Calculated properties

According to r²SCAN + T-matrix, aluminum in an interstitial position in 3C-carborundum in F-43m (defect charge of +3) (remark: not checked against measurements; the defect's scattering is probably a little low; a charged defect's resonance can depend on the cell's size) has a lowest resonance frequency in phonon scattering from the phase shifts, including broad resonances of 10 THz.